{"compound": "iron(II) chloride (FeCl2)", "system": "2D slab, bilayer, one layer rotated by 180°, Cl directly above Cl", "method": "LDA", "density of states within about 0.2 eV of the Fermi level [states/eV per atom]": 0.870, "spin polarisation near the Fermi level [%]": -100, "largest spin moment on one atom [μB]": 3.484}
{"compound": "SnAsSe3", "system": "sheet", "method": "BEEF-vdW", "density of states within about 0.2 eV of the Fermi level [states/eV per atom]": 0.606}
{"compound": "InSb2Te4", "system": "sheet", "method": "rev-vdW-DF2", "remark": "doubtful", "density of states within about 0.2 eV of the Fermi level [states/eV per atom]": 0.541}
{"compound": "tantalum(IV) sulfide (TaS2)", "system": "2D slab, bilayer, 0° twist, S at the hollow site", "method": "r2SCAN+D3(BJ)", "density of states within about 0.2 eV of the Fermi level [states/eV per atom]": 0.753, "binding energy of the two layers [J/m²]": 0.418}
{"compound": "Mn2SSe2", "system": "2D slab, parallel bilayer, Se-on-S stacking", "method": "LDA", "density of states within about 0.2 eV of the Fermi level [states/eV per atom]": 0.808, "spin polarisation near the Fermi level [%]": 14.09, "largest spin moment on one atom [μB]": 2.994, "binding energy of the two layers [J/m²]": 0.373}
{"compound": "cobalt monoselenide (CoSe)", "system": "2D slab, bilayer, one layer rotated by 180°, Se directly above Se", "method": "HSEsol", "density of states within about 0.2 eV of the Fermi level [states/eV per atom]": 0.581}
{"compound": "Ni3GeTe2", "system": "2D slab", "method": "MS-B86bl", "density of states within about 0.2 eV of the Fermi level [states/eV per atom]": 0.519}
{"compound": "ordered Sn0.5Ge0.5Te", "system": "2D slab, 180°-twisted bilayer, Sn-on-Ge stacking", "method": "mTASK", "density of states within about 0.2 eV of the Fermi level [states/eV per atom]": 0.164}
{"compound": "Mn2Ga2Se5", "system": "2D slab, parallel bilayer, Se-on-Ga stacking", "method": "r²SCAN", "density of states within about 0.2 eV of the Fermi level [states/eV per atom]": 0.056, "largest spin moment on one atom [μB]": 4.525}
{"compound": "Ni2AsSe2", "system": "sheet, two layers, turned 180°, Se over As", "method": "vdW-DF", "density of states within about 0.2 eV of the Fermi level [states/eV per atom]": 0.540}
{"compound": "Ta2CSeTe", "system": "sheet", "method": "OFR2", "density of states within about 0.2 eV of the Fermi level [states/eV per atom]": 0.197}
{"compound": "SnZnS2", "system": "sheet, two layers, turned 180°, S over S", "method": "HISS", "density of states within about 0.2 eV of the Fermi level [states/eV per atom]": 0.170}
{"compound": "TaNbCSe2", "system": "2D slab, 180°-twisted bilayer, Se-on-C stacking", "method": "rev-vdW-DF2", "density of states within about 0.2 eV of the Fermi level [states/eV per atom]": 0.224, "binding energy of the two layers [J/m²]": 0.391}
{"compound": "Ni2SnTe2", "system": "2D slab, 180°-twisted bilayer, Te-on-Ni stacking", "method": "LDA", "density of states within about 0.2 eV of the Fermi level [states/eV per atom]": 0.565, "binding energy of the two layers [J/m²]": 0.445}
{"compound": "tantalum(IV) selenide (TaSe2)", "system": "2D slab", "method": "r2SCAN+D3(BJ)", "density of states within about 0.2 eV of the Fermi level [states/eV per atom]": 0.577}
{"compound": "Ni3GaTe2", "system": "2D slab, 180°-twisted bilayer, Te-on-Ga stacking", "method": "rVV10", "density of states within about 0.2 eV of the Fermi level [states/eV per atom]": 0.690, "binding energy of the two layers [J/m²]": 0.540}